Simulation summary

Task: estimate the r2SCAN+rVV10 result for a neutral Pb atom on Si's site in H-covered Si(001)-2×1, strained by +1.5% in its plane (slab model with a 2.44 nm² lateral cell).
Answer: mean bond length ⟨d(Pb–host)⟩ for Pb at a site in the 6th atomic layer 2.59 Å and ⟨d(Pb–host)⟩, layer 9 2.59 Å